Calculated properties

| crystal | space group | system | method | remark | result |
|---|---|---|---|---|---|
| orthorhombic NiSi | Pnma | unsupported nanowire of diameter 0.57 nm with its axis along [001], made, wire stoichiometry Ni6Si6, 12 atoms in the 1D unit cell | PBEsol on rescaled r2SCAN geometries | this method missed its lab check on elements' work functions; partly reconstructed from the ideal cut | Φ 4.46 eV |
| Ta(ads) on the CuAl2-type Ta2Si(211) surface (Si termination) | - | lowest-energy displacement pattern found for the top atoms in the termination's own unit cell | RPBE | the same calculation in r2SCAN missed its lab check on pure metals' adatoms; this form of the face wouldn't be stable in equilibrium | activation energy for migration along [-111] 1.31 eV; Ea of diffusion ∥ [-111], formation energy included, stoichiometric crystal at 300 °C 2.06 eV; saddle-point energy for migration along [-111] relative to the path's lowest metastable state 1.11 eV |
| gas-phase dissociation RuCpCl(CO)⁻ → RuCl(CO)⁻ + Cp | - | - | ωB97M-V//ωB97X-D3(BJ) | not checked against measurements | ΔE of dissociation at 0 K 3.37 eV |
| bare (110)-oriented tungsten surface | - | surface W atom (bonded to 10 W, and to C of the adsorbate; 0.1 Å above the adsorbate-free surface's top heavy atom) beside intact adsorbed 1,3-dimethylimidazol-2-ylidene, at a coverage of 0.88/nm² | r2SCAN ΔSCF on r2SCAN+rVV10 geometries | its lab check passed, but had no case like this | W 4f7/2 core-level binding energy (CLBE, Fermi-level reference, aligned to one measured peak) 31.18 eV; W 4f7/2 CLS relative to the substrate component -0.21 eV; W 4f7/2 XPS shift due to initial-state effects, measured from the substrate's own peak -0.13 eV; ΔBE_final(W 4f7/2) vs. substrate peak -0.08 eV |
| α-Al2O3 | R-3c | As-on-O substitution, q = +5, off-site relaxation to a geometry resembling As_i + neighboring vacancy | PBEsol | its small supercell probably lowers the symmetry | length of each of the 2 shortest As–O contacts, counting neighbors of As and of its unrelaxed position 1.73 Å; length of each of the 2 shortest As–Al contacts, counting neighbors of As and of its unrelaxed position 2.83 Å; 3rd shortest As–Al distance, counting neighbors of As and of its unrelaxed position 2.95 Å; As–Al distance (4th nearest Al among the neighbors of As and of its original site) 2.97 Å |
| isolated neutral Sc–Se atom pair | - | lowest-energy state found, classical scattering from the repulsive branch, as a function of c.m. collision energy | scalar-relativistic r2SCAN | not checked against measurements | transport cross-section σtr at E = 100 eV 3.96 Å²; transport cross-section σtr at E = 300 eV 2.37 Å²; transport cross-section σtr at E = 1000 eV 1.17 Å²; transport cross-section σtr at E = 3000 eV 0.578 Å² |
| monoclinic HfO2 | - | Ir-on-Hf substitution, M_tot = 3 μ_B at q = +2, M_tot = 2 μ_B at q = +1, metastable state at q = +1 | HISS + one-dimensional multiphonon theory with HSE06 coupling | the spin is unsure; the carrier changes its orbital on the way; the host also self-traps holes; such values missed their lab check badly, and real capture can be far faster | hole capture cross-section σp at 300 K via direct multiphonon emission, defect charge q = +1 before capture 1.3e-18 cm² |
| beta-Ga2O3 | C2/m | H–O complex (H_i–O_i), charge -1, C1 but nearly Cs symmetry, local vibrational mode: the 4th highest of 5 | r2SCAN | - | E_kin(atom)/E_kin(mode) for O at 2.28 Å from the defect O (larger ratio of 2 such atoms) 0.42; fractional contribution to the mode kinetic energy from the lesser contributor of 2 oxygen atoms 2.28 Å from the defect's oxygen 0.31; proportion of the vibrational mode's kinetic energy localised on the oxygen of the defect 0.15 |
| amorphous Si3N4 with 4.3 NH2 and 4.3 NH per 100 Å² of surface | - | reaction N-H* + Ru(EtCp)(dmpd) → N-Ru(dmpd)* + EtCpH (Ru(EtCp)(dmpd) = (2,4-dimethylpentadienyl)(ethylcyclopentadienyl)ruthenium), at a gas pressure of 10 Pa, in a 1.16 nm² simulation cell | transition-state theory on optB88-vdW//r2SCAN+rVV10 | r2SCAN+rVV10 missed its lab check on sticking probabilities; crowded by its periodic images; its edge-sharing tetrahedra may be unusually reactive; one patch of a glass that a learned potential made; the slab has a lower form; with estimated vibrations | log10 of the rate constant from the adsorbed state in s⁻¹ at 250 °C -6.0 |
| F-doped Ru(10-10) (one substitutional dopant, site 4.6 Å below the surface) | - | - | rev-vdW-DF2 | this method missed its lab check on pure metals | E_f(F_Ru) vs. HF(g) − 0.5 H2(g) and solid Ru 4.41 eV |
| the product complex of the gas-phase silylation ScCp3 + SiH4 → Sc(SiH3)Cp2 + CpH | - | singlet | ωB97M-V//ωB97X-D3(BJ) | not checked against measurements | H − H(separated reactants) at 298 K 49.2 kJ mol⁻¹ |
| cubic NiAl | Pm-3m | vacancy-mediated migration of Mo, replacing aluminum, with an aluminum-site vacancy as its partner | r2SCAN | - | Bader charge of Mo in the lowest-energy configuration 0.56 e; local magnetic moment on Mo in the most stable configuration 0.0 Bohr magnetons; defect-induced volume change upon relaxation, lowest-energy state -2.2 Å^3; d_min(Mo-Ni) in the lowest-energy configuration 2.45 Å; d_min(Mo-Al) in the lowest-energy configuration 2.89 Å |
| gas-phase reaction WF6 + H2O → WF5(OH) + HF | - | - | ωB97M(2)//PBE0-D3(BJ) | not checked against measurements; the barrier from the reactants' complex may be much higher | apparent enthalpy barrier of the single step at 298 K, relative to infinitely separated reactants 72.2 kJ mol⁻¹ |
| regular Si-O bond near the a-ZrO2/a-SiO2 interface | - | 1.4 Å into the amorphous SiO2 from interface 1, total charge 0, reaction: Si-O + H2 → Si-H + H-O | HSE06 | one path at one site in one model; not checked against measurements | forward activation energy 3.99 eV |
| gaseous SnMe3(OH) | - | name: hydroxotrimethyltin | binary-encounter-Bethe (BEB) theory on Hartree-Fock orbitals with an ωB97M-V threshold | not checked against measurements | peak electron-impact total ionization cross section (TICS) 14.2 Å²; electron energy at the ionization cross section maximum 74 eV |
| intermediate in the aqueous cleavage of the Si-Si bond of SiH2-Si on an edge of a ten-atom cage cut from silicon and capped with H, as on a (100) face (a cluster model of silicon) by water | - | 3 further explicit waters, in pure water, direct path with no adduct; at this point: with the bond broken and a new group on the center | ωB97M-V/SMD//B3LYP-D4 | - | IAO net charge q(Si) of the central atom 0.87 e; partial charge on the leaving silicon from intrinsic atomic orbital analysis -0.39 e; bond order (Wiberg) of the new Si–O linkage 0.72 |
| hydroxylated MgO(111), with 13.1 bridging OH per nm² | - | band of the antisymmetric deformation of CH3 bonded to Si (6 modes per cell) at the reacting site after the step O-H* + SiMe3(NMe2) → O-SiMe3* + HNMe2, lateral cell size 0.9 nm² | r2SCAN+rVV10 | not checked against measurements; the product may have lower forms | integrated IR absorption intensity per cell, polarised along the surface normal 6.4 km/mol |
| polar orthorhombic HfO2 (space group Pca2_1) with 12.5% of the cations replaced by Sc and 6.25% of the anions replaced by F | - | cell and ions relaxed to zero stress, single Hf28Sc4O60F4 SQS cell | LDA | - | mean static relative permittivity at constant strain 20.0; low-frequency dielectric constant along [100], the long axis, at constant strain 18.2; constant-strain static dielectric constant, b-axis component 21.2; ε33^S (static, polar axis c) 20.8 |
| InGaZnO4 in the amorphous phase | - | In atom (bonded to 6 O; 3.72 Å from the defect) at an O vacancy holding one H (charge +1; as H on metal; the missing O was bonded to 3 In and 1 Zn; nearest metals Zn at 2.1 Å, In at 2.1 Å, In at 2.6 Å, In at 2.8 Å and Ga at 3.0 Å) | HSE06 on r2SCAN geometries | such values missed their lab check, which had only other elements; a learned potential made the glass; the structure isn't a minimum in HSE06 | ¹¹⁵In quadrupolar coupling constant C_Q 227 MHz |
| loss of one Br atom from adsorbed Al(CH3)3Br to the Mo(110) surface, leaving Al(CH3)3* and Br* | - | - | rev-vdW-DF2 | this method puts whole depositions too far uphill; an adsorbate has partly split; a pose with a barely broken bond is lower | reaction energy with each species adsorbed separately -1.24 eV |
| amorphous SiO2 film surface with an areal OH density of 4.1/nm² | - | reaction O-[C6H15Si]* + Ru(EtCp)2 → O-Ru(EtCp)* + [C6H15Si]EtCp (Ru(EtCp)2 = bis(ethylcyclopentadienyl)ruthenium) at a full inhibitor layer of butyl(dimethylamino)dimethylsilane (bound by SiMe2(nBu)(NMe2) + H* → SiC6H15* + C2H7N; 2.1 per nm²), less one molecule per cell,, lateral cell area: 1.45 nm² | HSE06-D3(BJ)//r2SCAN+rVV10 | not checked against measurements; one patch of a glass that a learned potential made; the slab has a lower form | reaction energy from the separated reactants to the adsorbed products 2.57 eV; ΔEr for non-interacting reactants going to non-interacting products 3.57 eV |
| NH(a) → H(a) + N(a) on the Rh(111) surface predosed with carbon to a coverage of 4.0 atoms/nm² | - | simulation cell of 1.01 nm² in the surface plane | harmonic transition-state theory on RPBE//rev-vdW-DF2 | the layer rearranges into a higher form than its reference, and a lower one may exist | decadic logarithm of the forward rate coefficient in s⁻¹ at 200 °C 1.6; decadic logarithm of the forward rate coefficient in s⁻¹ at 300 °C 3.6; decadic logarithm of the forward rate coefficient in s⁻¹ at 400 °C 5.1 |
| HfCp(NMe2)3 adsorbed on bare rutile TiO2(110) | - | adsorbed without dissociation, 0.87/nm² | HSE06-D3//r2SCAN+rVV10 | not checked against measurements; depends on the slab's thickness; at best metastable, as a reacted form is lower in r2SCAN+rVV10 | energy of adsorption, negative when adsorption is favorable -1.57 eV |
| gas-phase ion-pair formation e⁻ + SiCl2(NHMe2) → SiCl2⁻ + HNMe2⁺ + e⁻ | - | - | r2SCAN-D4//ωB97X-D3(BJ) | not checked against measurements | thermochemical threshold Eth(0 K) 7.82 eV |